Simulation summary

Crystal  System  Theory  Remark  Result
bare TiN(100) slab  reaction AlHMe2 → C2H6Al* + H* (by C-H scission, on the surface's metal atoms; AlHMe2 = hydridodimethylaluminium) at a full inhibitor layer of butanethiol (bound by BuSH → C4H9S* + ½ H2; 5.6 per nm²), less one molecule per cell,, 1.78 nm² supercell, gas pressure 10 Pa  transition-state theory on optB88-vdW//r2SCAN+rVV10  not checked against measurements; from a constrained structure, not a true saddle; the inhibitors move aside, over an unknown barrier; the reference layer relaxed to a lower form; with estimated vibrations  Arrhenius activation energy of the reaction from the adsorbed state (250 °C) 1.31 eV; log10 of the rate constant of the reaction from the adsorbed state in s⁻¹ (250 °C) 0.6; log10 of the reaction probability per collision (250 °C) -8.5
β-Si3N4(0001) with 6.0 OH and 6.0 NH per nm², carrying the product of O-H* + Ru(acac)2(CO)2 → O-Ru(acac)(CO)2* + Hacac  reaction Ru(acac)(CO)2* + H2 → RuH(CO)2* + Hacac, 1.50 nm² supercell, gas pressure 10 Pa  transition-state theory on rev-vdW-DF2//r2SCAN+rVV10  not checked against measurements; the precursor's own reaction is doubtful; the slab has a lower form  log10 of the net rate per site in s⁻¹, ignoring competing reactions (150 °C) -3.2; log10 of the net rate per site in s⁻¹, ignoring competing reactions (250 °C) -2.1; log10 of the net rate per site in s⁻¹, ignoring competing reactions (350 °C) -1.4; log10 of the net rate per site in s⁻¹, ignoring competing reactions (450 °C) -0.9
amorphous HfO$_2$ with 6.7 OH/nm²  reaction O-[C4H12NSi]* + HfCp(OMe)3 → O-Hf(C5H5)(OMe)2* + [C4H12NSi]OMe (HfCp(OMe)3 = (cyclopentadienyl)trimethoxohafnium) at a full inhibitor layer of bis(dimethylamino)dimethylsilane (bound by SiMe2(NMe2)2 + H* → SiC4H12N* + C2H7N; 1.7 per nm²), 1.19 nm² supercell, gas pressure 10 Pa  transition-state theory on optB88-vdW//r2SCAN+rVV10  not checked against measurements; a higher saddle may lie on the way; no saddle was found; one patch of a glass that a learned potential made; the products lie above the transition state; with estimated vibrations  log10 of the net rate per site in s⁻¹, ignoring competing reactions (150 °C) -4.3; log10 of the net rate per site in s⁻¹, ignoring competing reactions (250 °C) -4.6; log10 of the net rate per site in s⁻¹, ignoring competing reactions (350 °C) -4.8
SiO$_2$(101) (α-cristobalite, 4.9 single SiOH/nm²)  methoxo(methyl)bis(methylcyclopentadienyl)hafnium adsorbed, A = 1.63 nm² per cell  r2SCAN+rVV10  -  shortest distance from the molecule's O to the surface's H 1.59 Å; elongation of the molecule's most stretched Hf-O bond on adsorption 4 %; net Bader charge of the adsorbed molecule 0.07 e